DFT results

compound  symmetry  system  functional  remark  PAW-sphere p spin population of the atom [electrons]
α-quartz SiO2  P3221  vacancy of O, charge -1, spin 1/2, about C1 symmetry, nucleus: O with 2 Si at 1.58 to 1.70 Å, 1.7 Å from the atom with the most spin  hybrid DFT (HSE06)  a lower, rearranged state exists  0.041
alpha-Al2O3  R-3c  Si on Al's site next to a vacancy of O, charge -2, spin 1/2, about C1 symmetry, nucleus: O with 4 Al at 1.84 to 2.16 Å, 3.29 Å from the atom with the most spin  hybrid DFT (HSE06)  -  0.012
ferroelectric orthorhombic hafnium oxide  -  oxygen divacancy (V_O–V_O), charge -1, spin 1/2, on the O site with 4 Hf at a mean 2.18 Å and the O site with 4 Hf at a mean 2.18 Å, about C1 symmetry, nucleus: O with 3 Hf at 2.02 to 2.16 Å, 3.59 Å from the atom with the most spin  hybrid DFT (HSE06)  this charge is never the stable one; the electron may be partly the host's own  0.013
beta-silicon nitride  -  O interstitial (O_i), charge -1, spin 1/2, about Cs symmetry, nucleus: N with 3 Si at 1.72 to 1.79 Å, 2.18 Å from the atom with the most spin  hybrid DFT (HSE06)  this charge is never the stable one  0.133